- D022 tantalum trialuminide in I4/mmm, substitutional nickel impurity at the tantalum site (NiTa), 1 of 9 replaced: hybrid DFT (HSE06) average DOS within approximately ±0.4 eV of the Fermi level 0.144 states/eV per atom
- orthorhombic PtNi₅Al₆ in Cmmm, neutral carbon interstitial (Cᵢ), periodic cell with 36 atoms: DFT-PBEsol average DOS within approximately ±0.4 eV of the Fermi level 0.370 states/eV per atom
- tetragonal CaAlSi in I4₁md: optB88-vdW average DOS within approximately ±0.4 eV of the Fermi level 0.356 states/eV per atom
- tetragonal LaYRh₄Si₄ in P4/mmm, neutral rhodium on the lanthanum site (RhLa), periodic cell with 40 atoms: DFT-PBEsol average DOS within approximately ±0.4 eV of the Fermi level 0.439 states/eV per atom
- hexagonal CrIr in P-6m2, substitutional rhodium impurity at the iridium site (RhIr), 1 of 18 replaced: r2SCAN+rVV10 average DOS within approximately ±0.4 eV of the Fermi level 0.888 states/eV per atom
- orthorhombic NiBiTe in Pmn2₁, substitutional copper impurity at the nickel site (CuNi), 1 of 8 replaced: DFT-PBEsol average DOS within approximately ±0.4 eV of the Fermi level 0.499 states/eV per atom
- hexagonal V₂GaC in P6₃/mmc, substitutional arsenic impurity at the gallium site (As_Ga), 1 of 8 replaced: DFT-PBEsol average DOS within approximately ±0.4 eV of the Fermi level 0.591 states/eV per atom
- Mg3Y3Ag2Zn in P31m, neutral Zn-on-Ag antisite, 27-atom cell: AM05 average DOS within approximately ±0.4 eV of the Fermi level 0.784 states/eV per atom
- hexagonal Ta₄AlC₃ in P6₃/mmc: DFT-PBEsol average DOS within approximately ±0.4 eV of the Fermi level 0.296 states/eV per atom
- tetragonal La₂Pd₃InSi₄ in P-4m2: r2SCAN+SOC average DOS within approximately ±0.4 eV of the Fermi level 0.329 states/eV per atom
- cubic Fe₃Si (triiron silicide) in Fm-3m, substitutional palladium impurity at the iron site (PdFe) (next to 8 Fe), with 8.33% palladium: DFT-PBEsol average DOS within approximately ±0.4 eV of the Fermi level 0.956 states/eV per atom, spin polarization around the Fermi energy 8.03 %, net spin magnetization integrated over the cell 17.35 μ_B, largest on-site spin moment 2.486 μ_B
- monoclinic SrNiSi₂ in P2₁/m: SOGGA11 average DOS within approximately ±0.4 eV of the Fermi level 0.454 states/eV per atom